- monoclinic La<sub>3</sub>Ga<sub>2</sub>CrO<sub>9</sub> [C2]: DFT (r2SCAN) magnetic moment per atom 0.0 μB/atom
- tetragonal BaLa<sub>2</sub>Sc<sub>2</sub>Si<sub>2</sub>S [P4/mmm]: DFT (r2SCAN) magnetic moment per atom 0.2 μB/atom
- tetragonal KGa<sub>2</sub>Ge [P4/nmm]: r²SCAN+rVV10 magnetic moment per atom 0.0 μB/atom
- CaTbAlTe4 [Pnma]: r²SCAN+rVV10 (remark: 4f moments left out) magnetic moment per atom 0.0 μB/atom
- tetragonal Cu<sub>2</sub>MoTe<sub>4</sub> [I-42m]: r²SCANh magnetic moment per atom 0.0 μB/atom
- hexagonal perovskite BaNiO3: r²SCAN+rVV10 magnetic moment per atom 0.0 μB/atom
- hexagonal Al<sub>2</sub>HfS<sub>4</sub> [P6<sub>3</sub>/mmc]: r²SCAN+D4 magnetic moment per atom 0.0 μB/atom
- tetragonal ZrAl<sub>2</sub>Si [I4/mmm]: DFT (r2SCAN) magnetic moment per atom 0.0 μB/atom
- orthorhombic BaSc<sub>4</sub>Ru<sub>2</sub>Sn [Cmcm]: r²SCAN+rVV10 magnetic moment per atom 0.0 μB/atom
- Ta3GaN [Cmcm]: DFT (r2SCAN) magnetic moment per atom 0.0 μB/atom
- hexagonal ZnTa<sub>27</sub>WSi<sub>8</sub>N<sub>40</sub> [P-6m2]: DFT (r2SCAN) magnetic moment per atom 0.0 μB/atom
- orthorhombic Ni<sub>3</sub>Ga<sub>2</sub>Al [Cmmm]: DFT-PBEsol magnetic moment per atom 0.0 μB/atom
- rhombohedral AlCrF<sub>6</sub> [R-3]: DFT (r2SCAN) magnetic moment per atom 0.4 μB/atom
- orthorhombic NbRh<sub>4</sub>Zn<sub>5</sub> [Cmmm]: DFT (r2SCAN) magnetic moment per atom 0.0 μB/atom
- tetragonal Cu<sub>2</sub>CdSiSe<sub>4</sub> [I-42m]: DFT (r2SCAN) magnetic moment per atom 0.0 μB/atom
- hexagonal BeSn<sub>3</sub>O<sub>7</sub> [P6<sub>3</sub>]: DFT (r2SCAN) magnetic moment per atom 0.0 μB/atom
- orthorhombic Fe<sub>2</sub>TcIn [Cmcm]: DFT (r2SCAN) (remark: the magnetic order is undecided) magnetic moment per atom 1.4 μB/atom
- triclinic Pd<sub>16</sub>BBi<sub>7</sub> [P1]: DFT (r2SCAN) magnetic moment per atom 0.0 μB/atom
- orthorhombic MgScO(BO<sub>3</sub>) [Pnma]: r²SCAN+rVV10 magnetic moment per atom 0.0 μB/atom
- cubic Si<sub>4</sub>CS<sub>6</sub> [F-43m]: r²SCAN+rVV10 magnetic moment per atom 0.0 μB/atom
- tetragonal SmRh<sub>2</sub>Ge<sub>2</sub> [I4/mmm]: DFT (r2SCAN) (remark: 4f moments left out) magnetic moment per atom 0.0 μB/atom
- tetragonal Si<sub>4</sub>P<sub>2</sub>S<sub>5</sub> [P4<sub>2</sub>/mcm]: hybrid DFT (HSE06) magnetic moment per atom 0.0 μB/atom
- tetragonal Hf<sub>2</sub>Ti<sub>10</sub>Mo<sub>4</sub>N<sub>15</sub> [I4/mmm]: DFT (r2SCAN) magnetic moment per atom 0.0 μB/atom
- cubic ordered Sr<sub>0.5</sub>Ca<sub>0.5</sub>Bi<sub>3</sub> [Fm-3m]: r²SCAN+rVV10 magnetic moment per atom 0.0 μB/atom
- tetragonal MoSiO<sub>5</sub> [P4/n]: r²SCAN+U magnetic moment per atom 0.0 μB/atom
- orthorhombic Tl<sub>3</sub>NbS<sub>4</sub> [Pnma]: r²SCAN+rVV10 magnetic moment per atom 0.0 μB/atom
- ScAl2Se4 [P-3m1]: r²SCAN+rVV10 magnetic moment per atom 0.0 μB/atom
- orthorhombic KBeN [Cmce]: DFT (r2SCAN) magnetic moment per atom 0.0 μB/atom
- tetragonal LiTaAl<sub>2</sub> [P4/mmm]: DFT-PBEsol magnetic moment per atom 0.0 μB/atom
- La3Al [Pm-3m]: DFT (r2SCAN) magnetic moment per atom 0.0 μB/atom
- monoclinic CuTh<sub>2</sub>Nb<sub>3</sub>O<sub>12</sub> [C2/c]: DFT (r2SCAN) magnetic moment per atom 0.0 μB/atom
- tetragonal Ga<sub>2</sub>Al<sub>7</sub> [P4/mmm]: DFT (r2SCAN) magnetic moment per atom 0.0 μB/atom